crystal & space group & case & functional & remark & result \\
\hline
La$_{2}$SSe$_{2}$ & Immm & - & mTASK & - & theoretical smallest direct gap 3.087 eV \\
Ti$_{3}$NbCu$_{2}$Al$_{6}$ & R3m & - & PET-OMat-S (machine-learned potential) & - & formation energy -0.39 eV per atom \\
NbW$_{5}$Mo$_{2}$ & I4/mmm & - & rMS-RPBEl & - & density of states within about 0.2 eV of the Fermi level 0.483 states/eV per atom \\
NiCuTe & F-43m & at 15 gigapascals & HSE & without LO-TO splitting & highest zone-center phonon 268 cm⁻¹ \\
NiCuAs2 & P-3m1 & - & GAM & - & density of states within about 0.2 eV of the Fermi level 0.344 states/eV per atom; mean Fermi velocity 6.850 10⁵ m/s \\
ZrPdCuSn & F-43m & - & r²SCAN & - & volume 17.2 Å³ per atom \\
Si$_{2}$CGe & Fmm2 & uniaxially strained by -1.6% along [001] & MACE-MPA-0 (machine-learned potential) & without LO-TO splitting & highest zone-center phonon 479 cm⁻¹ \\
SrZn$_{5}$ & P6/mmm & cell parameters taken from SrPt$_{5}$ & GGA-PBEsol & - & lowest optical phonon at the zone centre (negative if imaginary) 87.98 cm⁻¹ \\
chalcopyrite CdSnAs$_{2}$ & - & (110)-plane biaxial strain: +1.6% & N12 & - & lowest optical phonon at the zone centre (negative if imaginary) 45.54 cm⁻¹ \\
MgBe$_{2}$HgTe$_{4}$ & P-42m & - & DFT-LDA & doubtful & mean electronic relative permittivity 9.073; long-wavelength refractive index (mean over directions) 3.012 \\
LaYCN$_{2}$O$_{2}$ & P3m1 & - & SevenNet-l3i5 (machine-learned potential) & - & elastic constant C44 16.40 GPa; Poisson's ratio (Hill average) 0.380; longitudinal speed of sound in a polycrystal 5.678 km/s; transverse speed of sound in a polycrystal 2.497 km/s; elastic Debye temperature 336.4 K \\
SrClBr & R-3m & - & r²SCAN & without LO-TO splitting & highest zone-center phonon 176 cm⁻¹ \\
MgZnAl & Cmcm & - & PET-OMAD-S (machine-learned potential) & - & formation energy -0.03 eV per atom \\
RhIn2 & I4/mcm & - & WC & - & formation energy -0.31 eV per atom \\
CdZn3S3Te & P3m1 & - & DD-RSH-CAM & - & theoretical smallest direct gap 1.562 eV \\
ordered Hf$_{1.5}$Ti$_{0.5}$Pd & P4mm & - & r²SCAN & - & phonon-limited resistivity at 300 K 21.5 μΩ cm \\
In6AlAs6Sb & R3m & - & PET-MAD-S 1.6 (machine-learned potential) & without LO-TO splitting & highest zone-center phonon 323 cm⁻¹ \\
SrCa$_{3}$Te$_{3}$S & Amm2 & - & vdW-DF-cx & - & volume 30.3 Å³ per atom \\
Ti2RuZn & P4/mmm & -1% uniaxial strain along [001] & r²SCAN & - & volume 14.8 Å³ per atom \\
Cs$_{5}$F$_{4}$I & C2/m & - & r²SCAN & - & volume 34.1 Å³ per atom \\
Sr$_{2}$ZnTe$_{2}$F$_{2}$ & P-4m2 & +3.6% biaxial strain in (100), no Poisson relaxation & GGA-PBEsol & - & static dielectric constant 15.6 \\
Hg$_{5}$MgSe$_{2}$Te$_{4}$ & P3m1 & - & MACE-MPA-0 (machine-learned potential) & - & lowest optical phonon at the zone centre (negative if imaginary) 15.48 cm⁻¹ \\
BiNbO$_{4}$ & Pbcn & - & PET-OMat-S (machine-learned potential) & - & lowest optical phonon at the zone centre (negative if imaginary) 32.31 cm⁻¹ \\
Ta$_{2}$NbRu & P4/mmm & (100)-plane biaxial strain: -2.25% & rev-vdW-DF2 & - & lowest optical phonon at the zone centre (negative if imaginary) 121.8 cm⁻¹ \\
Mg2LaTaSe6 & R-3 & - & optB86b-vdW & doubtful & electron effective mass 0.44 electron masses \\
YTl2BiSe2S2 & P2/m & - & r²SCAN & - & density 6.803 g/cm³; mean distance to the nearest neighbour 2.930 Å; lattice constant a 7.216 Å; lattice constant b 4.135 Å; lattice constant c 7.969 Å; β of the conventional cell 107.6 ° \\
Ir$_{3}$Pb$_{2}$Al & P4/mmm & cell parameters taken from Ir$_{3}$Ga$_{2}$Al & AM05 & - & density of states within about 0.2 eV of the Fermi level 0.755 states/eV per atom \\
ZrTi$_{2}$Ni$_{3}$Si$_{3}$ & P3m1 & +3% biaxial strain in (0001), no Poisson relaxation & r²SCAN & - & energy relative to the unstrained cell 30.74 meV/atom; mean in-plane stress, positive in tension 10.30 GPa \\
In$_{2}$Ga$_{2}$AlAs$_{5}$ & I-4m2 & (001)-plane biaxial strain: -1.6% & HSE & - & lowest optical phonon at the zone centre (negative if imaginary) 49.44 cm⁻¹ \\
BaAg$_{4}$Sb$_{2}$ & R-3m & - & GGA-PBEsol & - & density of states within about 0.2 eV of the Fermi level 0.184 states/eV per atom; elastic constant C11 122.5 GPa; elastic constant C12 55.33 GPa; elastic constant C13 32.25 GPa; elastic constant C33 87.08 GPa; elastic constant C44 4.11 GPa \\
ordered Cs$_{0.4}$Li$_{0.6}$At & C2/m & - & HSE & - & lattice constant a 17.27 Å; lattice constant b 4.863 Å; lattice constant c 11.33 Å; density 5.158 g/cm³; mean distance to the nearest neighbour 3.087 Å; β of the conventional cell 115.2 ° \\
YZrIn$_{4}$ & F-43m & - & HSE & - & volume 23.5 Å³ per atom \\